r2SCAN+rVV10//rev-vdW-DF2 run on the reaction COOH* → CO* + OH* on Mo(111) (remark: not checked against measurements) finished: reaction energy (each species adsorbed separately) = -1.06 eV
RPBE//rev-vdW-DF2 run on the reaction Ru(Cp)* → Ru(cyclo[CCHCHCHCH])* + H* on Ru(0001) precovered with 3.9 CN per nm², 1.02 nm² cell (remark: this method puts whole depositions too far uphill) finished: reaction energy (each species adsorbed separately) = 0.64 eV
r2SCAN+rVV10//rev-vdW-DF2 run on H abstraction from NH3* by Me-amd* yielding NH2* and HMe-amd* on the (111) surface of rhodium, HMe-amd: N,N'-dimethylacetamidine, Me-amd: N,N'-dimethylacetamidinate (remark: not checked against measurements; the slab's lower magnetic state isn't used) finished: reaction energy (each species adsorbed separately) = 0.12 eV
optB88-vdW//r2SCAN+rVV10 run on Cu2O(100) surface bearing 5.6 bridging OH groups per nm², representing the native oxide of copper, reaction O-[C4H12NSi]* + Hf(NMe2)4 → O-Hf(NMe2)3* + [C4H12NSi]NMe2 (Hf(NMe2)4 = tetrakis(dimethylamido)hafnium) at a full inhibitor layer of bis(dimethylamino)dimethylsilane (bound by SiMe2(NMe2)2 + H* → SiC4H12N* + C2H7N; 1.4 per nm²), slab cell with a surface area of 1.43 nm² (remark: not checked against measurements; other bonds change too) finished: reaction energy (from the separated reactants to the adsorbed products) = -0.15 eV, reaction energy (from the separated reactants to the separated products) = -0.51 eV
optB88-vdW//r2SCAN+rVV10 run on a-HfO2 with an OH site density of 6.7 sites/nm², reaction O-H* + HfCl4 → O-HfCl3* + HCl at a full inhibitor layer of hexanethiol (bound by HexSH + OH* → C6H13S* + H2O; 4.2 per nm²), slab cell with a surface area of 1.19 nm² (remark: not checked against measurements; one patch of a glass that a learned potential made; the separated products may be too high) finished: reaction energy (from the separated reactants to the separated products) = 0.20 eV
optB88-vdW//rev-vdW-DF2 run on the reaction Ta(NH2)Cl2* → Ta(HCl)(NH)Cl* on N-terminated ε-TaN(10-11) (remark: this method puts whole depositions too far uphill) finished: reaction energy (each species adsorbed separately) = 1.61 eV
ωB97M-V//r2SCAN+rVV10 run on a-TiO2 with an OH site density of 4.1 sites/nm², reaction [C4H9S]* + HfCl4 → Cl* + [C4H9S]HfCl3 at a full inhibitor layer of butanethiol (bound by BuSH + OH* → C4H9S* + H2O; 2.7 per nm²), slab cell with a surface area of 1.46 nm² (remark: not checked against measurements; in the adsorbed product the ligand only bridges to the surface; one patch of a glass that a learned potential made) finished: reaction energy (from the separated reactants to the adsorbed products) = -1.45 eV
optB88-vdW//rev-vdW-DF2 run on surface step NiCl* + H* → Ni* + HCl* on the Ni/Si-terminated NiSi(111) surface (remark: this method puts whole depositions too far uphill) finished: reaction energy (each species adsorbed separately) = 1.73 eV